First-principles data

* amorphous Al2O3 with 7.2 OH per 100 Å² of surface, reaction [CH3S]* + MoO2Cl2 → Cl* + [CH3S]MoO2Cl at a full inhibitor layer of methanethiol (bound by MeSH + OH* → CH3S* + H2O; 4.5 per nm²), 1.11 nm² of surface per supercell: optB88-vdW//r2SCAN+rVV10 (remark: not checked against measurements; one patch of a glass that a learned potential made; the slab has a lower form) reaction energy before product desorption, relative to the separated reactants -1.07 eV, ΔE, separated reactants → separated products -0.29 eV
* amorphous SiO2 with 4.1 OH per nm², reaction O-H* + MoO2Cl2 → O-MoO2Cl* + HCl at a full inhibitor layer of trimethoxy(phenyl)silane (bound by SiPh(OMe)3 + H* → SiC8H11O2* + CH4O; 2.1 per nm²), 1.45 nm² cell: rev-vdW-DF2//r2SCAN+rVV10 (remark: not checked against measurements; one patch of a glass that a learned potential made; the slab has a lower form) transition-state energy relative to the separated reactants 0.06 eV, activation energy from the adsorbed state 0.46 eV, reaction energy before product desorption, relative to the separated reactants -0.20 eV, ΔE, separated reactants → separated products 0.00 eV
* gas-phase dissociation GaMe(OH)2⁺ → Ga(OH)2⁺ + CH3: ωB97M-V//ωB97X-D3(BJ) (remark: not checked against measurements) 0 K dissociation energy 1.00 eV
* gaseous TaCl2(OMe)⁻, doublet, anion of: dichloro(methoxo)tantalum: PBE0-D3(BJ)//ωB97X-D3(BJ) quartet–doublet electronic energy gap (E_Q − E_D) 0.08 eV
* monoclinic ZrO2, space group P21/c, with Ti substituted on 12.5% of the cation sublattice, epitaxially strained to the (001) plane of the polar phase at 0% biaxial strain, in its own lowest-energy orientation, single Zr28Ti4O64 SQS: r2SCAN+rVV10 theoretical density 5.729 g cm⁻³, effective polar-mode frequency 332 cm^-1
* clean (010) face of orthorhombic NiSi (Pnma, shortest axis b), Si atom (bonded to 3 H and Cl, and to Si of the surface) of intact adsorbed SiH3Cl, coverage = 0.89/nm2: r2SCAN+rVV10 (remark: the thin slab distorts; the surface is metastable, as it has a lower form; partly dissociated, with a bond stretched by over 18%; at best metastable, as a reacted form is lower) minimum bond distance r_min(Si–H) 1.48 Å, distance from Si to its farthest bonded H neighbor 1.65 Å, Si–Cl bond length 2.48 Å, length of the Si–Si bond to the surface 2.34 Å, vertical distance above the highest heavy atom of the adsorbate-free surface 1.8 Å
* Mo(110) slab with a p(2×1) array of O adatoms in threefold-coordinated hollows (½ monolayer), Ga atom (in C4H10Ga; bonded to 2 C, and to 2 O of the surface) of reacted GaEt3 (split into C4H10Ga (on O) and C2H5 (on Mo)), coverage = 0.89/nm2: PBEsol ΔSCF on r2SCAN+rVV10 geometries (remark: not checked against measurements; other products may be lower) core-level Ga 2p3/2 binding-energy shift (relative to Ga bonded to 3 C in gaseous GaEt3, after adding the adsorbate-free surface's work function) -0.34 eV
* ZnO (wurtzite), Ca content 8.33% of cation sites, (0001) film, equibiaxial strain 0%, one SQS realization, cell contents Zn44Ca4O48: r2SCAN+rVV10 mean basal-plane Born effective charge of Zn (⊥ c) 2.07 e, mean Z*_∥(Zn), parallel to c 2.11 e, mean basal-plane Born effective charge of Ca (⊥ c) 2.28 e, mean Z*_∥(Ca), parallel to c 2.36 e, mean basal-plane Born effective charge of O (⊥ c) -2.09 e, mean Z*_∥(O), parallel to c -2.13 e
* Al0.67Sc0.33N (wurtzite), Y content 16.7% of cation sites, (0001) film, equibiaxial strain -1%, one SQS realization, cell contents Al24Sc16Y8N48: r2SCAN+rVV10 (remark: not checked against measurements) c-axis longitudinal speed of sound under open-circuit conditions 7.86 km/s
* one Cd atom on free-standing monolayer h-BN with a six-atom hole (one ring) whose 6 rim atoms each carry one H: RPBE on r2SCAN+rVV10 geometries (remark: not checked against measurements) penetration barrier through the sheet from the landing site 1.97 eV
* amorphous InGaZnO4 of low density (4.75 g/cm³), Zn atom (bonded to 4 O; 2.88 Å from the defect) at an O vacancy (charge +2; the missing O was bonded to 1 In, 1 Ga and 1 Zn; nearest metals In at 2.3 Å, Zn at 2.4 Å, Ga at 2.7 Å, Zn at 2.9 Å and Zn at 3.5 Å): r²SCAN (remark: not checked against measurements; a learned potential made the glass; includes a lasting rearrangement of the glass; without the cell's charged background, about 0.2 eV higher per unit of positive charge; with the core hole its sign may differ) initial-state Zn 1s core-level shift (CLS) from the mean Zn binding energy in the defect-free film 0.34 eV, Zn 1s binding energy shift without final-state effects, relative to the same atom in the absence of the defect 0.30 eV
* non-crystalline Ga-Zn oxide of metal composition Ga:Zn = 1:2, Zn atom (bonded to 4 O; 3.26 Å from the defect) at interstitial H (charge -1; as a hydroxyl; nearest metals Zn at 2.5 Å, Zn at 2.7 Å, Zn at 2.8 Å, Ga at 2.9 Å and Ga at 3.0 Å): HSE06 on r2SCAN geometries (remark: such values missed their lab check; a learned potential made the glass; it may ionize in a larger cell; metals trap two of the electrons, and in HSE06 such forms are almost never as stable as charge +1) ⁶⁷Zn quadrupole coupling constant (C_Q) 23.8 MHz
* Heusler Ru2NbAl: r2SCAN + Boltzmann transport (remark: this method missed its lab check; it has a gap in HSE06, so may be no metal) electron mean free path at 295 K, ρλ/ρ_ph 45.5 nm, current-weighted electron MFP at 295 K 48.7 nm
* TiN (#225), vacancy-mediated migration of Fe, substitutional on the Ti site, paired with V_Ti: r²SCAN q_Bader(Fe) at the transition state 0.97 e, transition-state iron magnetic moment 2.77 Bohr magnetons, saddle-point relaxation volume 3.2 Å3, minimum Fe-N distance at the transition state 1.97 Å, minimum Fe-Ti distance at the transition state 2.43 Å
* (O2)_i in amorphous In–Ga–Zn–O (In:Ga:Zn = 3:1:1), next to a void, where at charge 0 it settles as triplet-state O2, both O atoms lacking metal bonds, Fermi level at the bottom of the conduction band, O2 gas as the reference state: r²SCAN (remark: a learned potential made the glass; not checked against measurements, and a related check on crystals missed; without dispersion; one site in one model) formation energy in charge state -2 0.31 eV
* SiO2 on Si3N4 (model 2), Si dangling bond (backed by three N) (charge +1; 2.0 Å into the amorphous Si3N4 from the interface; nearest its centre are Si at 0.0 Å, N at 1.7 Å and N at 1.7 Å) in a stack: PBEsol on HSE06 geometries (remark: atoms' shifts narrowly missed their lab check; one small model of the interface) initial-state contribution to the defect-induced Si 2p binding-energy shift ΔE_B of an individual atom 2.7 Å from the defect center (algebraically lower of 2 distinct shifts at that distance) 0.90 eV, initial-state Si 2p BE shift due to the defect for the atom with the higher of 2 distinct values 2.7 Å from its center 1.31 eV, defect-induced Si 2p core-level binding-energy shift without final-state effects, for an individual atom 2.9 Å from the defect centre 0.89 eV, defect-induced Si 2p core-level binding-energy shift without final-state effects, for an individual atom 3.0 Å from the defect centre 0.65 eV, defect-induced N 1s core-level binding-energy shift without final-state effects, for an individual atom 3.1 Å from the defect centre 0.76 eV, defect-induced Si 2p core-level binding-energy shift without final-state effects, for an individual atom 3.3 Å from the defect centre 0.50 eV
* C2H8O7P2 dissolved in water, singlet, closed by a hydrogen bond from an acidic OH to another of its oxygens, protonated at alcohol O and phosphoryl O ×4; ligand, in any protonation state: 1-hydroxyethane-1,1-diphosphonate: ωB97M-V/SMD//B3LYP-D4 with 12 explicit outer waters average total charge on the outer waters (IAO analysis) 0.26 e
* gas-phase reaction W(NEt2)5 → W(NHEt)(NEt2)4 + C2H4: ωB97M-V//PBE0-D3(BJ) (remark: not checked against measurements) ΔrH(298 K) 39.5 kJ mol⁻¹, G(products) − G(reactants) at 298 K and 1 bar -15 kJ mol⁻¹, G(products) − G(reactants) at 500 K and 1 bar -53 kJ mol⁻¹, G(products) − G(reactants) at 700 K and 1 bar -89 kJ mol⁻¹
* (In, Lu)-codoped w-AlN with In on 4.17% and Lu on 4.17% of cation sites, zero stress, single Al44In2Lu2N48 SQS, monodomain state: r²SCAN (remark: not checked against measurements) elastic constant C11 375 GPa, elastic constant C12 137 GPa, elastic constant C13 110 GPa, elastic constant C33 351 GPa, elastic constant C44 113 GPa
* C (Fd-3m), Ru on C's site: DD-RSH-CAM highest stable charge state 1 e, minimum stable charge q_min -1 e
* gas-phase reaction MoCl4 + NH3 → MoCl3(NH2) + HCl: transition-state theory on PBE0-D3(BJ) (remark: not checked against measurements; the barrier from the reactants' complex may be much higher) base-10 logarithm of the per-molecule reaction rate in s⁻¹ at 200 °C and p(co-reactant) = 100 Pa -2.2, base-10 logarithm of the per-molecule reaction rate in s⁻¹ at 300 °C and p(co-reactant) = 100 Pa -1.2, base-10 logarithm of the per-molecule reaction rate in s⁻¹ at 400 °C and p(co-reactant) = 100 Pa -0.4
* C2H2 adsorbed on Ru(0001)-(2×2)-O with 0.25 ML O in hcp hollows, molecular adsorption, coverage 0.99 nm⁻²: vdW-DF2 (remark: not checked against measurements) adsorption energy (negative if bound) -1.44 eV
* one Li atom on a perfect, vacancy-free 1T-PtS2 ML sheet (freestanding): r2SCAN+rVV10 (remark: this method missed its lab check) E_ads at the most favorable site, referenced to the isolated atom, positive for binding 2.23 eV, relative energy of the permeation transition state (reference: isolated atom) 0.44 eV, energy at the most stable site relative to bulk Li -0.61 eV, transition-state energy of through-layer migration, bulk lithium as reference 2.06 eV
* Si(110) with a monolayer of H (one on each outermost Si atom), etch step H(g) → H (on the site's own Si), with the surface's Si-Si (the named bond) parted (the first reaction of H• near the Si-Si back bond of (*Si)(*SiH)SiH2; once the site has reacted with 1 H2), simulation box with 1.25 nm² in-plane area: rev-vdW-DF2//r2SCAN+rVV10 (remark: not checked against measurements) product energy relative to the separated reactants -1.56 eV
* 2×2 Al-adatom reconstruction of clean AlN(0001), neutral In atom on Al's site, simulation box cross-sectional area: 1.00 nm2: r2SCAN+rVV10 (remark: its k-points omit Γ, so the gap may be too wide) highest occupied level of the slab (with In in the top atomic layer (a threefold site), relative to vacuum) -4.50 eV, lowest unoccupied level of the slab (with In in the top atomic layer (a threefold site), relative to vacuum) -3.59 eV, highest occupied level of the slab (with In in the third atomic layer, relative to vacuum) -4.43 eV, lowest unoccupied level of the slab (with In in the third atomic layer, relative to vacuum) -3.06 eV
* the gas-phase dissociative electron attachment e⁻ + TiF2(NH2) → TiF(NH2)⁻ + F: ωB97M-V//ωB97X-D3(BJ) (remark: not checked against measurements) thermodynamic threshold (T = 0 K) 5.76 eV
* gaseous Si(vinyl)Cl2, name: dichloro(vinyl)silicon: ωB97M-V//ωB97X-D3(BJ) proportion of Si 3p character in the extra electron's orbital in the optimised anion structure 40 %, proportion of Si 3s character in the extra electron's orbital in the optimised anion structure 27 %, proportion of Cl 3p character in the extra electron's orbital in the optimised anion structure 19 %, proportion of C 2p character in the extra electron's orbital in the optimised anion structure 6 %, rms radius of the anion orbital holding the extra electron after geometry relaxation 1.9 Å
* non-crystalline In-Zn oxide of metal composition In:Zn = 2:1, hydroxyl's O at interstitial H (charge +1): r²SCAN (remark: such values missed their lab check; a learned potential made the glass; some sites include a lasting rearrangement of the glass) ¹⁷O NMR quadrupolar coupling magnitude abs(C_Q), averaged over 8 sites 4.93 MHz, ¹⁷O NMR quadrupolar coupling magnitude abs(C_Q), lowest of 8 sites 3.51 MHz, ¹⁷O C_Q magnitude (max of 8 sites) 5.69 MHz, 1σ dispersion in the magnitude of C_Q (e²qQ/h) for ¹⁷O over 8 sites 0.75 MHz
* hydroxylated rutile SnO2(110), with 4.7 terminal OH and 4.7 bridging OH per nm², after adsorbing 4.7 HF per nm², removal of one surface atom as H2O(g), 1.29 nm² cell: rev-vdW-DF2//r2SCAN+rVV10 (remark: not checked against measurements; an upper bound; sensitive to the slab's thickness) energy required for removal at the least strongly held site found, any ligands being taken from the surface 0.91 eV
* 180° wall with an (100) wall plane in the polar o-phase (Pca2_1) of ZrO2, tetragonal pattern retained, half-cell shift of the polar layers, ε_a = 0% and ε_b = +3% normal to the polar axis: r2SCAN+rVV10 (remark: not checked against measurements) theoretical energy band gap (of a single domain, on the supercell's k-mesh) 4.3 eV, theoretical energy band gap (with the walls, on the supercell's k-mesh) 4.3 eV, ΔE_v (relative to single domain) -0.02 eV, CBM relative to the single-domain CBM 0.02 eV
* wurtzite GaN, substitutional Re impurity at the Ga site, net magnetization 2 μB (q = +2), 1 μB (q = +1): DD-r2SCAN mass-weighted lattice relaxation ΔQ between the +2 and +1 charge states 2.06 amu^½ Å, largest single-atom relaxation between charge states +2 and +1 0.12 Å
* lone tungsten atom on a free-standing one-layer 1H-WS2 membrane with one missing S atom in the top face: RPBE on r2SCAN+rVV10 geometries (remark: not checked against measurements; from below, a trap on the path costs more to leave; assumes that the spin changes freely) activation energy for passing through the sheet from above, starting from the landing site 4.33 eV, ΔE‡ for upward passage through the sheet, relative to the landing site on the lower face 3.06 eV